DFT results

| compound | symmetry | case | functional | remark | result |
|---|---|---|---|---|---|
| LiScS2 | Pmmn | phosphorus at the sulfur position (PS) | the study of a defect (r²SCAN+rVV10, against HSE06's band edges, with one trapped carrier's self-interaction removed) | - | ΔHf of the defect at EF = E_VBM + Eg/2 in its most favorable growth limit 1.04 eV |
| ScNbSi2 | P2_1/m | (2 1 0)-oriented surface | DFT-r2SCAN | on (210), C next to Sc, H to Sc and Si | r2SCAN activation energy for CH4 dissociation from the gas phase 1.1 eV; CH4 dissociation barrier relative to the adsorbed molecule at the r2SCAN level 1.33 eV; TS energy for CH4 bond scission calculated with the r2SCAN meta-GGA 1.10 eV; E_ads(dissociated CH4, adjacent fragments, r2SCAN) 0.93 eV |
| wurtzite-stannite Cu2CdSiSe4 | - | - | DFT-r2SCAN | - | lowest energy change on exchanging the positions of two dissimilar atoms 0.34 eV |
| Ni2Cu49Ge6 | Cm | - | DFT-r2SCAN | - | magnetization M 0.00 Bohr magnetons per atom |
| Sc2BO | Cmcm | - | DFT-r2SCAN | - | calculated band gap 0.00 eV |
| CaMg2Se3 | P-3m1 | - | DD-RSH-CAM with spin-orbit coupling | - | calculated band gap 3.62 eV |
| Zn8Be8Ge16PN31 | P1 | - | B3LYP | - | calculated Eg (with SOC) 3.38 eV; D_calc 5.38 g/cm3; energy above the lowest-energy combination of other phases 103 meV atom⁻¹ |
| As4S4 | C2/c | (11-2) surface | r²SCAN+rVV10 | - | surface energy σ 0.18 J/m2 |
| half-Heusler HfPtGe | - | (3 3 1)-oriented surface | DFT-r2SCAN | may be polar | surface energy σ 2.14 J/m2 |
| BaZn(PO4)F | P2_1/c | - | DFT-r2SCAN | - | r2SCAN electronic dielectric constant 2.66 |
| Mg13TeS12 | C2/m | - | DFT-r2SCAN | - | bulk elastic modulus 74 GPa |
| Cs2LiAlAs2 | Pmmn | - | DFT-HSE06 | - | calculated band gap 0.96 eV |
| AgHg2GaTe4 | I-42m | - | HSE06+D3 | - | magnetization M 0.00 Bohr magnetons per atom |
| Cd31CmSbTe23S8 | Cm | - | r²SCAN+rVV10 | - | mean atomic volume 32.1 A^3/atom |
| AlTiO3F | P4_2/m | - | DFT-r2SCAN | - | mean atomic volume 9.9 A^3/atom |
| LiBa24N8F23 | Cm | - | r²SCANh | the magnetic order is undecided | magnetization M 0.04 Bohr magnetons per atom |